Simulation summary

Mo at the Σ9 (221)[1-10] symmetric tilt grain boundary in fcc Cu, substituting for Cu 2.2 Å from the boundary plane, one solute atom per 0.77 nm² | r²SCAN (remark: this method missed its lab check) | segregation energy relative to a substitutional site in bulk Cu (negative = favorable segregation) -0.07 eV